First-principles data

Crystal; Space group; System; Method; Remark; Result
PF3⁻ formation from W(PF3)4 by gas-phase DEA with loss of neutral W(PF3)3; -; -; ωB97M-V//ωB97X-D3(BJ); not checked against measurements; thermochemical threshold Eth(0 K) 2.13 eV
elemental tantalum (Ta); No. 229; P–vacancy complex, nearest neighbors of P: 14 Ta; r2SCAN; rough, from a coarse k-mesh; relaxation volume -5.2 Å³
C; Fd-3m; Zn on C's site, charge 0, spin 1, about C2v symmetry, nucleus: C with 4 C at 1.53 to 1.55 Å, 2.34 Å from the atom with the most spin, mean of 6 alike; r2SCAN on HSE06 geometries; -; site spin magnetisation (Voronoi-cell integration) 0.039 electrons
zinc-blende GeSi; No. 216; germanium-site cobalt (CoGe), modeled as ordered, uncharged defect, 1 unpaired e⁻; HSE06; rough, as its electronic state depends on the k-points; "shortest Co–Si interatomic distance 2.32 Å; k_stretch(Co–Si) for the nearest Si 7.1 eV/Å²; distance from Co to each of its 2nd to 4th closest Si neighbours 2.34 Å; k_stretch(Co–Si) for the 2nd–4th closest Si atoms to Co 5.3 eV/Å²"
RhAl; Pm-3m; Fe migration by the vacancy mechanism, on Rh's site, paired with a vacancy of Rh; r2SCAN; not checked against measurements; solute–vacancy binding energy (positive = attractive) -0.06 eV
Fd-3m diamond doped to a level of 2.8×10²¹/cm³ by replacing 1.56% of its C with Ga; -; neutral dopants on a regular lattice, r2SCAN cell of the dopant-free crystal, SOC off; TASK on r2SCAN geometries; "not checked against measurements; its carriers are neither clearly free nor bound"; "energy shift on doping of the lowest component of the split conduction band minimum 0.070 eV; spectral weight of the lowest CBM-derived level 55 %; ΔE of the second-lowest split CBM level (doped minus undoped) 0.127 eV; spectral weight carried by the second-lowest level arising from the conduction-band-edge splitting 37 %"
a 6-layer stack of WS2 in AbA CaC AbA BcB CaC AbA stacking; -; sites lettered from the bottom, anions in capitals; rev-vdW-DF2; not checked against measurements; "distance between neighboring atomic planes at the interface of layers 1 and 2 from the bottom 3.052 Å; distance between neighboring atomic planes at the interface of layers 2 and 3 from the bottom 3.051 Å; distance between neighboring atomic planes at the interface of layers 3 and 4 from the bottom 3.050 Å; distance between neighboring atomic planes at the interface of layers 4 and 5 from the bottom 3.050 Å; distance between neighboring atomic planes at the interface of layers 5 and 6 from the bottom 3.051 Å"
BN; F-43m; C on B's site next to a vacancy of B, charge -1, spin 1/2, about Cs symmetry, nucleus: N with 3 B at 1.47 to 1.48 Å, 2.75 Å from the atom with the most spin, mean of 2 alike; HSE06; -; "¹⁴N HFC principal value Aii (lowest in magnitude) 6.10 MHz; intermediate-magnitude principal value of the ¹⁴N hyperfine tensor 6.15 MHz; principal ¹⁴N hyperfine coupling constant of largest magnitude 19.5 MHz; core-polarization contribution to the ¹⁴N isotropic hyperfine coupling constant -4.14 MHz"